trigonal gallium aluminum selenide (Ga5Al3Se8) in P3m1, (0001) biaxial strain, ε = -1% by r²SCAN+D3(BJ) → mean electron effective mass 0.59 m_e
CaHfCd2Sn4 in P4/mmm by rev-vdW-DF2 → volume 25.0 Å³/atom
cubic Laves phase Co2Ta, keeping the ZrCo2 lattice by LDA → net magnetic moment 0.15 μB/atom
KZnAs in P63/mmc by HSEsol → calculated smallest direct gap 1.151 eV
eskolaite (chromium sesquioxide), +2% equibiaxial strain in (10-10), other strain components zero by r²SCAN+rVV10 → calculated band gap 2.38 eV; vs experiment: unstrained Cr2O3 (eskolaite, R-3c): band gap = 3.5 eV
LaPd2As2 in I4/mmm, on the lattice of SrPd2As2 by PBE → mean distance to the nearest neighbour 2.731 Å, mean distance from the La site to its 16 nearest neighbours 3.401 Å
orthorhombic PbCsClI2 in Pmmm by PET-OMAD-S (machine-learned potential) → formation energy -1.25 eV/atom
WReS4 in P-6m2 by rev-vdW-DF2 → density of states within about 0.2 eV of the Fermi level 0.542 states/eV per atom, spin polarisation near the Fermi level 14.73 %, largest spin moment on one atom 0.405 μB
rhombohedral Zr-Ta compound ZrTa in R-3m by MACE-MPA-0 (machine-learned potential) → volume 20.4 Å³/atom
monoclinic NiRuGeSi in P21, -1% uniaxial strain parallel to [010] by PET-OMat-S (machine-learned potential) → energy relative to the unstrained cell 0.668 meV/atom, uniaxial stress, positive in tension -1.703 GPa
Pb2NbSnO6 in I4/m by r²SCAN+rVV10 → density of states within about 0.2 eV of the Fermi level 0.568 states/eV per atom
orthorhombic SiSn in Pmma, (001) biaxial strain, ε = +0.75% by PET-MAD-S 1.6 (machine-learned potential) (remark: without LO-TO splitting) → highest zone-center phonon frequency 420 cm-1